Calculated properties

At the DFT-LDA level, orthorhombic CdInGaSe$_4$ (No. 16) shows an electron effective mass of 0.11 m_e.